Computed values

Q: What does DFT (r2SCAN) give for CuAu2Ta(110) (space group P4/mmm, No. 123) (8.2 Å slab)?
A: The E_vac − EF is 4.64 eV.

Task: estimate the DFT-PBEsol result for MoTa2 (space group P4/nmm, No. 129).
Answer: ΔEf -0.08 eV/atom